First-principles data

DFT-LDA predicts that As5SbSe2Te7 (P3m1) has a calculated electronic gap between occupied and empty levels of 0.033 eV.